Computed values

## LaSn₂ (Fd3̄m), cell parameters taken from LaIn₂
DFT (r2SCAN) results
density of states within about 0.2 eV of the Fermi level: 0.700 states/eV per atom
Drude plasma energy (mean over directions): 5.018 eV
resistivity times mean free path, ρλ (mean over directions): 13.29 10⁻¹⁶ Ω m²

## Ta₂NbAsP₂ (Amm2)
rev-vdW-DF2 results
density of states within about 0.2 eV of the Fermi level: 0.177 states/eV per atom

## Al5GaTe6 (Cm)
rVV10 results
hole mass (harmonic mean over directions): 0.431 m_e
shear modulus (Hill average): 13.73 GPa
Young's modulus (Hill average): 34.68 GPa
highest zone-centre vibration of the computed cell: 415.2 cm⁻¹
energy of mixing from GaTe and AlTe in the C2/m structure: -2.994 meV/atom
Poisson's ratio (Hill average): 0.263

## MoRu₄Co (R3), biaxially strained by +0.8% in the (0001) plane
hybrid DFT (HSE06) results
density of states within about 0.2 eV of the Fermi level: 0.915 states/eV per atom
energy relative to the unstrained cell: 2.984 meV/atom
mean in-plane stress, positive in tension: 4.343 GPa

## Pb₄GeSn₃ (Cmm2), +3.6% axial strain in the [001] direction
DFT (LDA) results
remark: without LO-TO splitting
highest zone-center phonon frequency: 192 cm-1

## Ga₂InNSb₂ (Imm2)
mBEEF results
density of states within about 0.2 eV of the Fermi level: 0.071 states/eV per atom

## Ta₂W₄Ru (R3̄m)
DFT (r2SCAN) results
resistivity from phonons at 300 K (in the basal plane): 18.87 μΩ cm
resistivity from phonons at 300 K (along c): 12.20 μΩ cm
electron-phonon coupling constant λ: 0.377
electrons' mean free path at 300 K: 8.513 nm

## Cd2Sn2AsBiSb2 (C2)
HSE12s results
volume: 34 Å³/atom

## RbMgBi (P4/nmm), -2.25% biaxial strain in the (110) plane, other dimensions held
hybrid DFT (HSE06) results
mean distance to the nearest neighbour: 3.215 Å
shortest distance from Rb to its first shell of neighbours: 3.686 Å
longest distance from Rb to its first shell of neighbours: 3.884 Å

## Sc₂YAl₂N₅ (R3m)
PET-OMAD-S (machine-learned potential) results
volume: 11 Å³/atom

## Rb₄AuBr₃ (Cmmm)
DFT-PBEsol results
lowest optical phonon at the zone centre (negative if imaginary): 26.01 cm⁻¹
mean electronic relative permittivity: 2.859
long-wavelength refractive index (mean over directions): 1.691

## Mo2RhCu (P4/mmm), on the lattice of Mo2RhPt
DFT (r2SCAN) results
mean distance to the nearest neighbour: 2.715 Å
mean distance from the Cu site to its 12 nearest neighbours: 2.761 Å

## Mg₄IrCu (I422)
DFT-PBEsol results
lowest optical phonon at the zone centre (negative if imaginary): 95.68 cm⁻¹
resistivity from phonons at 300 K (in the basal plane): 17.68 μΩ cm
resistivity from phonons at 300 K (along c): 15.79 μΩ cm
electron-phonon coupling constant λ: 0.118
electrons' mean free path at 300 K: 21.96 nm

## In3N2As (I-4m2)
hybrid DFT (HSE06) results
volume: 19 Å³/atom

## Ca₂NiSbO₆ (Fm3̄m)
DFT-PBEsol results
remark: doubtful: the average over energy may be far from the value at the Fermi level itself, and can even change the other way
density of states within about 0.4 eV of the Fermi level: 0.164 states/eV per atom

## LiRhS₂ (P3̄m1)
hybrid DFT (HSE06) results
calculated smallest direct gap: 2.150 eV

## Zn₂Si₂PAs₃ (C2), under biaxial strain of +3% in the (001) plane, other dimensions fixed
GW (G0W0@r2SCAN) results
calculated band gap: 1.7 eV

## Rh (I4/mmm)
DFT (r2SCAN) results
density of states within about 0.2 eV of the Fermi level: 1.391 states/eV per atom
mean Fermi velocity: 5.656 10⁵ m/s

## Zn₃Cd₂In₂S₈ (F222)
r2SCAN0 results
remark: doubtful: it includes the strain energy of another functional's geometry
energy of mixing from Zn5In2S8 and Cd5In2S8 in the I-4m2 structure: 7.683 meV/atom

## Sr₂CuAgP₂ (P6̄m2)
DFT-PBEsol results
shear modulus (Hill average): 42.50 GPa
Young's modulus (Hill average): 105.5 GPa
elastic constant C11: 150.3 GPa
elastic constant C12: 48.35 GPa
elastic constant C13: 38.10 GPa
elastic constant C33: 86.86 GPa

## K₂Li₄AsSb (Pmm2)
TASK results
remark: doubtful
hole mass (harmonic mean over directions): 0.511 m_e

## Li₂InGaSe₄ (I4̄), +1% axial strain in the [001] direction
SOGGA11 results
mean electronic relative permittivity: 5.076
long-wavelength refractive index (mean over directions): 2.253
birefringence (extraordinary less ordinary index): 0.080

## Mn3FeAl4 (P4/mmm)
DFT (r2SCAN) results
remark: doubtful: it relaxed to a cell whose proportions differ from the given one's by over 8%
elastic constant C13: 98.29 GPa
elastic constant C33: 87.37 GPa
elastic constant C44: 128.4 GPa
largest spin moment on one atom: 2.862 μB
Poisson's ratio (Hill average): 0.251
longitudinal speed of sound in a polycrystal: 6.021 km/s

## MgCd₂Zn₄O₇ (Cm), biaxially strained by -0.5% in the (001) plane
hybrid DFT (HSE06) results
calculated smallest direct gap: 2.461 eV
energy relative to the unstrained cell: 0.413 meV/atom
mean in-plane stress, positive in tension: -1.232 GPa